Cu2NiMn3P6O24 [#1] was studied in r2SCAN+U, where its ΔE_hull equals 65 meV atom⁻¹ and its D_calc equals 3.72 g/cm^3.
Mg2SrSi [#129] was studied in r2SCAN, where its reflectance (λ = 450 nm) equals 57 %, its reflectance (λ = 550 nm) equals 55 %, its reflectance (λ = 633 nm) equals 47 % and its reflectance (λ = 650 nm) equals 46 %.